Calculated properties

Crystal & Space group & System & Theory & Remark & Result \\
\hline
electron-attachment-induced CO loss from gas-phase Ni(C₂H₄)(CO)₂ giving Ni(C₂H₄)(CO)⁻ & - & - & B2GP-PLYP-D3(BJ)//ωB97X-D3(BJ) & not checked against measurements; the double hybrid and the other functionals disagree; spin-contaminated & thermochemical threshold energy at 0 K 3.06 eV \\
Sc-doped wurtzite GaN with Sc on 50% of cation sites & - & stress-free, one quasi-random Ga24Sc24N48 cell, lowest unconstrained path found for polarization reversal in 48 formula units & PBEsol & not checked against measurements & switching barrier 48.7 meV per formula unit \\
[Pd(C₆H₄N₃)(H₂O)₃]+ in aqueous media & - & square planar, singlet, ligand bound by 1 ring N; ligand, in any protonation state: benzotriazole & ωB97M-V/SMD//B3LYP-D4 with no outer waters & - & HOMO energy -8.774 eV; LUMO energy (may be a diffuse state) -0.512 eV; continuum solvation energy -306.9 kJ/mol; dipole moment (about the center of mass) 12.78 D \\
bare Co(0001) & - & reaction Ru(tmm)(CO)3 → Ru(tmm)(CO)2* + CO* (Ru(tmm)(CO)3 = tricarbonyl(trimethylenemethane)ruthenium) at a full inhibitor layer of butanethiol (bound by BuSH → C4H9S* + ½ H2; 6.1 per nm²), 1.47 nm² cell, gas at 10 Pa & transition-state theory on rev-vdW-DF2//r2SCAN+rVV10 & not checked against measurements; from a constrained structure, not a true saddle; other bonds change too; the inhibitors move aside, over an unknown barrier; the top may be a constrained point on the way into the layer; with estimated vibrations & log10 of the rate constant of the reaction from the adsorbed state in s⁻¹ (250 °C) -52.9 \\
oxidative addition reaction Ru(CO)₃ + HI → RuHI(CO)₃ in the gas phase & - & - & PW6B95-D3(BJ)//ωB97X-D3(BJ) & the same calculation in ωB97M-V missed its lab check on transition metals' reaction enthalpies & reaction enthalpy at 298 K -233.4 kJ/mol \\
initially unpassivated aluminum (111) surface with oxygen adsorbed to an areal density of 4.8 atoms/nm² & - & 0.83 nm² cell & r2SCAN+rVV10 & from a provisional projection & mean O-Al ICOHP (added O bonded to 3 Al, in an fcc hollow) -5.20 eV; mean O-Al bond order ICOBI (added O bonded to 3 Al, in an fcc hollow) 0.50 \\
monoclinic HfO2 & P21/c & In on Hf's site next to a vacancy of O, charge 0, spin 1/2, on the O site with 3 Hf at a mean 2.08 Å, about C1 symmetry, nucleus: O with 2 Hf at 2.01 to 2.09 Å and 1 In at 2.12 Å, 2.12 Å from the atom with the most spin & HSE06 & this charge is never the stable one & net p spin on the atom (in its PAW sphere) 0.033 electrons \\
wet-etch step in which aqueous OH⁻ breaks the Si-N bond of the SiCN cluster model Si(CH₃)(NH₂)₂-NHSiH₃ & - & 3 further explicit waters, etchant at 1 mol/L, an alternative to the lowest path found, associative path & ωB97M-V/C-PCM//B3LYP-D4 & this method missed its lab check; ωB97M-V's Si-N barriers are far below those from measured etch rates & Gibbs energy barrier at 25 °C (largest rise from the reactants or any minimum reached first) 97.5 kJ/mol \\
ordered Ge₀.₂₅Si₀.₇₅ & P4̄m2, tetragonal & aluminum replacing silicon, an ordered alloy, on the 2g site with 2 Si + 2 Ge neighbours at a mean 2.38 Å, with the pure elements as reservoirs & HSE06 & not checked against measurements & formation energy with Fermi level in mid gap 0.56 eV; most stable charge with Fermi level in mid gap -1 e; formation energy with Fermi level at valence band top (charge 0) 0.83 eV; formation energy with Fermi level at valence band top (charge -1) 1.02 eV \\
CHC/Ti₅Si₃(0001), Si/Ti-terminated surface & - & 1.44 nm² cell & RPBE//rev-vdW-DF2 & not checked against measurements; its magnetic state may differ from rev-vdW-DF2's & mean formation energy per adsorbate (4.2 per nm², against CH4(g) and H2(g)) 2.84 eV \\
wurtzite AlN with B on 16.7% of the cation sites, with the dopants filling adjacent basal planes in turn & - & stress-free, Al40B8N48 cell & HSE06 on r2SCAN+rVV10 geometries & this method missed its lab check & calculated band gap (counting any defect levels) 4.64 eV \\
gas-phase dissociative electron attachment e⁻ + GeMeF → GeF⁻ + CH3 & - & - & PBE0-D3(BJ)//ωB97X-D3(BJ) & not checked against measurements & thermochemical threshold energy at 0 K 1.69 eV \\
amorphous In-Ga mixed oxide with a molar In-to-Ga ratio of 3:1 & - & In atom (bonded to 6 O; 2.89 Å from the defect) at interstitial H (charge +1; as a hydroxyl; nearest metals In at 2.5 Å, In at 2.6 Å, In at 2.8 Å, In at 2.9 Å and In at 2.9 Å) & LAK on r2SCAN geometries & such values missed their lab check, which had only other elements; a learned potential made the glass; the sign means little, as η is near 1 & quadrupole coupling C_Q of ¹¹⁵In -187 MHz \\
gaseous PCl5⁻ & - & doublet, anion of: phosphorus pentachloride & ωB97X-D3(BJ) & - & zero-point energy 0.192 eV; lowest harmonic wavenumber 82 cm-1; highest harmonic wavenumber 519 cm-1 \\
tetragonal P42/nmc Hf₀.₅Zr₀.₅O₂ with Ta substituting 6.25% of the cation sites and N substituting 3.12% of the anion sites & - & stress-free, one quasi-random Hf15Zr15Ta2O62N2 cell & r2SCAN+rVV10 & - & mean Bader charge of Ta 2.90 e; mean Bader charge of Hf 2.73 e; mean Bader charge of Zr 2.69 e; mean Bader charge of O -1.35 e; mean Bader charge of N -1.65 e \\
Mo1 Si2 & I4/mmm, tetragonal & (001) slab, outer planes as cut: Mo/Si/Si/Mo at depths of 0.0/1.3/2.6/3.9 Å, axes: 3.2 × 3.2 × 7.9 Å & RPBE//rev-vdW-DF2 & not checked against measurements & surface energy (at mid-range chemical potentials) 3.80 J/m² \\